Computed values

| Formula | Space group | measured | Functional | Result |
|---|---|---|---|---|
| CuZn$_{3}$ | Cmcm | CuZn3 (phase not stated): formation enthalpy = -33.5 kJ/mol (298 K) | DFT-r2SCAN | formation energy from the elements -0.07 eV per atom |
| Zr$_{2}$Cd | I4/mmm | - | DFT-PBEsol | room-temperature resistivity 28.3 micro-ohm cm |
| K$_{3}$ReH$_{6}$ | Fm$\bar{3}$m | - | DFT-r2SCAN | calculated density 3.30 g cm⁻³; energy above the convex hull of competing phases 160 meV per atom; atomization energy per atom 2.55 eV per atom |
| HfTe | P4/nmm | - | phonons alone in PBEsol, at 300 K | electronic mean free path ℓ at room temperature 5.0 nm |
| Tl$_{5}$O$_{2}$Cl | Pm | - | a calculation of effective masses (r2SCAN on HSE06's structure, without spin-orbit coupling) | average hole effective mass 0.40 mₑ; conduction-band density of states effective mass 0.51 mₑ; minimum directional electron effective mass 0.18 mₑ; maximum directional electron effective mass 3.23 mₑ; energy of the next band above the CBM at the same k-point, relative to the CBM 0.24 eV; hole density-of-states effective mass 0.87 mₑ |
| Li2IrGe | F-43m | - | DFT-PBEsol | ω$_{log}$ 13.5 meV; λ$_{L}$ (clean limit) 34 nm; coherence length ξ of the defect-free superconductor 2063 nm; λ × mean-squared phonon energy 223 meV² |
| HgAlS$_{2}$ | Amm2 | - | r2SCAN+rVV10 | lowest optical phonon frequency at Γ -17 cm^-1; highest optical phonon frequency for q → 0 including the nonanalytic term 513 cm^-1 |
| Ba$_{2}$Pd$_{4}$Sb$_{2}$S | P$\bar{3}$m1 | - | DFT-PBEsol | formation energy from the elements -0.97 eV per atom |